Simulation summary

GaAs(110), with one OH on each top Ga and one H on each top As, etch step *Ga + *OH + HI(g) → *Ga-I + H2O(g) (HI turning OH into H2O), 1.35 nm² cell | HSE06-D3(BJ)//r2SCAN+rVV10 (remark: not checked against measurements; a higher saddle may lie on the way; the saddle covers only a later part of the step; the saddle covers only part of the step; the surface is metastable, as it has a lower form) | transition-state energy relative to the adsorbed products: 0.65 eV
dangling bond on an N atom bonded to three Ga, near the Al2SiO5–GaN(0001) interface, 1.1 Å into the GaN from interface 2, the N face, (000-1), of GaN against Al2SiO5, total charge 0, reaction: N• + H2 → N-H + H | r2SCAN+rVV10 (remark: one path at one site in one model; a doubtful saddle; no saddle lies above both ends; the released atom ends up bonded, not free; not checked against measurements) | reverse reaction barrier: 0.73 eV
a regular O atom near the interface of amorphous Al2O3 on amorphous InGaZn4O7, 5.1 Å into the amorphous Al2O3 from interface 2, total charge +1, reaction: O-H → H on another O, sought towards the channel's middle | HSE06 (remark: one path at one site in one model; the products have a lower arrangement; not checked against measurements) | reverse reaction barrier: 0.63 eV | reaction energy (negative = exothermic): 0.97 eV
NiAl(110), terrace coverage 6.5 Cl/nm², etch step *NiCl + *Cl → NiCl2(g) (the Ni is an adatom, and takes Cl from the terrace), 0.92 nm² cell | rev-vdW-DF2//r2SCAN+rVV10 (remark: not checked against measurements; a structure isn't fully relaxed) | transition-state energy relative to the adsorbed products: 0.11 eV
a-HfO2 surface, no adsorbates, etch step *HfF3 + HF(g) → *HfF3-F + H (on 1 O) (HF splitting its H-F bond; once the site has reacted with 3 HF), 1.19 nm² cell | ωB97M-V//r2SCAN+rVV10 (remark: not checked against measurements; a higher saddle may lie on the way; a lower path may exist; one patch of a glass that a learned potential made; other bonds change too; the product isn't quite the equation's) | activation energy of the reverse reaction: 0.75 eV
otherwise H-passivated Ge(001)-2×1 surface, reaction SiH3* + H* → SiH2* + H2(g) (elimination from an adsorbed fragment; the group's H leaves with the other site's H) at neighbouring atoms of two dimers in one row (Ge-SiH3 and Ge-H), 2.56 nm² cell | r2SCAN+rVV10 (remark: not checked against measurements; may be too high, as the path was followed without spin; the path's product lies well above the lowest) | energy barrier of the reverse surface reaction, from adsorbed products: 0.42 eV
2×1-reconstructed Si(001) with rebonded SB steps, otherwise H-terminated, reaction PH2* + H* → PH* + H2(g) (elimination from an adsorbed fragment; the group's H leaves with the other site's H) at two neighbouring rebonded atoms at a step's foot (Si-PH2 and Si-H), 4.73 nm² cell | r2SCAN+rVV10 (remark: not checked against measurements; the path's product lies well above the lowest; the saddle may be that of another motion) | energy barrier of the reverse surface reaction, from adsorbed products: 0.05 eV
V_O defect in the interface region of a-HfO2 on a-InGaZn4O7, 2.9 Å into the amorphous InGaZn4O7 from interface 2, total charge 0, reaction: the O vacancy + H2 → 2 H on its cations | HISS (remark: one path at one site in one model; not checked against measurements) | reverse reaction barrier: 1.75 eV
N dangling bond bonded to two Si, close to the interface of Si4O5N2 on (001) Si, 4.6 Å into the amorphous Si4O5N2 from interface 2, total charge 0, reaction: N-H + H′2 → N-H′ + HH′ | r2SCAN+rVV10 (remark: one path at one site in one model; not checked against measurements) | reverse reaction barrier: 3.06 eV
SiO2 on Si0.75Ge0.25(001) pseudomorphic to Si, Si dangling bond (backed by two Si and one Ge, a centre of the Pb family) near the interface, 0.9 Å into the Si0.75Ge0.25 from interface 1, total charge 0, reaction: Si-H + HF → Si-F + H2 | r2SCAN (remark: one path at one site in one model; the products have a lower arrangement; not checked against measurements) | reverse reaction barrier: 1.98 eV | reaction energy (negative = exothermic): -0.46 eV
Si dangling bond backed by two C and one N near the nitrided SiO2/4H-SiC(11-20) interface, 0.6 Å into the 4H-SiC from interface 1, total charge 0, reaction: Si-F + H2O → Si-OH + HF | RPBE (remark: one path at one site in one model; an end point may not be fully relaxed; not checked against measurements) | reverse reaction barrier: 0.36 eV
intact Si–O bond near the amorphous HfO2/amorphous SiO2 interface, 1.3 Å into the amorphous SiO2 from interface 1, total charge 0, reaction: Si-O + HF → Si-F + H-O | HSE06 (remark: one path at one site in one model; an end point may not be fully relaxed; more than one step, with one saddle converged; not checked against measurements) | reverse reaction barrier: 0.12 eV
unsaturated bond on a Ge atom bonded to three other Ge atoms, close to the interface of GeO2 on Ge(001), 1.5 Å into the Ge from interface 2, total charge +1, reaction: Ge-H → bare Ge + H in a nearby bond | HSE06 (remark: one path at one site in one model; more than one step, with one saddle converged; the products have a lower arrangement; a carrier stays in the bands, so the reacting atoms have another charge; not checked against measurements) | reverse reaction barrier: 0.48 eV
β-Si3N4(0001) slab capped with 6.0 NH2/nm² and 6.0 NH/nm², etch step (*N)2(*NH)SiBr + HF(g) + H2O(g) → (*N)2SiBrF···*NH2 + H2O(g) (HF adding across the Si-N back bond (to *NH), with H2O as the proton's relay), 1.50 nm² cell | rev-vdW-DF2//r2SCAN+rVV10 (remark: r2SCAN+rVV10 missed its lab check on barriers; other bonds change too; the product isn't quite the equation's) | backward activation energy E_a,b (adsorbed products as reference): 2.06 eV
dangling bond on an N atom bonded to three Ga, near the Al2O3–GaN(0001) interface, 1.1 Å into the GaN from interface 2, the N face, (000-1), of GaN against Al2O3, total charge +1, reaction: among the atoms of N-H + H on an anion, a step that breaks N-H and O-H and forms N-H, Al-O and O-H | r2SCAN (remark: one path at one site in one model; a more direct path may be much lower; not checked against measurements) | reverse reaction barrier: 1.77 eV
OH-terminated amorphous Ta2O5 (4.7 OH/nm²), reaction O-Hf(C5H5)(NMe2)2* + H2O → O-Hf(C5H5)(NMe2)(OH)* + HNMe2 (co-reactant's ligand exchange; following O-H* + HfCp(NMe2)3 → O-Hf(C5H5)(NMe2)2* + HNMe2; the grafted Hf is bonded to one O of the surface), 1.27 nm² cell | rev-vdW-DF2//r2SCAN+rVV10 (remark: r2SCAN+rVV10 missed its lab check on barriers; a higher saddle may lie on the way; a lower path may exist; one patch of a glass that a learned potential made; other bonds change too; the barrier may be largely the molecule's release from another site) | energy barrier of the reverse surface reaction, from adsorbed products: 0.85 eV | energetic span δE, max(E_j − E_i) with state j after state i, desorption included: 1.22 eV
bare α-Al2O3(0001), etch step *Al + *OH + HF(g) → *Al-F + H2O(g) (HF turning OH into H2O; once the site has reacted with 1 HF), 1.37 nm² cell | RPBE//r2SCAN+rVV10 (remark: not checked against measurements; a barrierless path may exist; a higher saddle may lie on the way; a lower path may exist; a surface atom is also pulled from its site; the saddle covers only a later part of the step; the saddle covers only part of the step) | transition-state energy relative to the adsorbed products: 0.97 eV
unsaturated bond on a Si atom bonded to three other Si atoms, close to the interface of HfSiO4 on Si(001), 0.6 Å into the Si from interface 1, the upper (001) face of Si against HfSiO4, total charge 0, reaction: Si• + H2O → Si-OH + H | HISS (remark: one path at one site in one model; the released atom ends up bonded, not free; an end point may not be fully relaxed; more than one step, with one saddle converged; the path dips below its end; the products have a lower arrangement; not checked against measurements) | reverse reaction barrier: 0.70 eV
regular Al-O bond near the interface of Al2O3 on As-terminated In0.5Ga0.5As(001), 1.0 Å into the amorphous Al2O3 from interface 1, the upper As-terminated (001) face of In0.5Ga0.5As against Al2O3, total charge 0, reaction: Al-O + H2O → Al-OH + H-O | HSE06 (remark: one path at one site in one model; the bonds that change differ from those named; not checked against measurements) | reverse reaction barrier: 2.69 eV
fluorinated β-Ga2O3(010), with 2.9 terminal F and 8.7 bridging F per nm², etch step *GaF3 + HCl(g) → *GaF3-Cl + H (on 1 O) (HCl splitting its H-Cl bond), 1.37 nm² cell | r2SCAN+rVV10 (remark: not checked against measurements; other bonds change too; the product isn't quite the equation's; the surface is metastable, as it has a lower form) | reverse barrier height: 1.72 eV
threefold-coordinated Si with two O and one Si neighbours and an unpaired dangling bond, near the SiO2/Si(110) interface, 1.4 Å into the amorphous SiO2 from interface 1, total charge 0, reaction: Si• + H2O → Si-OH + H | HSE06 (remark: one path at one site in one model; the released atom ends up bonded, not free; an end point may not be fully relaxed; more than one step, with one saddle converged; not checked against measurements) | reverse reaction barrier: 1.06 eV
bare anatase TiO2(101), etch step COF2(g) → COF (on 1 O and 1 Ti) + F (on 1 Ti) (COF2 breaking its C-F bond), 1.16 nm² cell | HSE06-D3(BJ)//r2SCAN+rVV10 (remark: not checked against measurements; the path starts from an adduct; the saddle covers only a later part of the step; the saddle covers only part of the step) | reverse barrier height: 1.42 eV
regular network O atom close to the interface of amorphous SiO2 on amorphous InGaZnO4, 6.4 Å into the amorphous InGaZnO4 from interface 1, total charge +1, reaction: O-H → H on another O, sought towards the channel's middle | r2SCAN (remark: one path at one site in one model; not checked against measurements) | reverse reaction barrier: 0.30 eV
a Si dangling bond (backed by two Si and one O) near the interface of Al2O3 on Si(001), 0.6 Å into the Si from interface 2, the lower (001) face of Si against Al2O3, total charge +1, reaction: Si-H + H on an anion → bare Si + H2 | HISS (remark: one path at one site in one model; the same calculation in HSE06 missed its lab check) | reverse reaction barrier: 0.28 eV